First-principles data

1. cubic boron arsenide, Zr(B): r2SCAN distance between Zr and its nearest neighbor As in the +1 charge state 2.38 Å, zirconium displacement from the lattice site in the +1 charge state 1.02 Å